When B substituting for Si at the Σ9 (221)[1-10] symmetric tilt grain boundary in diamond-cubic Si (charge -1, one solute atom per 1.33 nm²) is calculated with r2SCAN (remark: not checked against measurements; no finite-size charge correction), the segregation energy from a substitutional site in bulk Si (negative if bound) (most stable site) is -0.18 eV.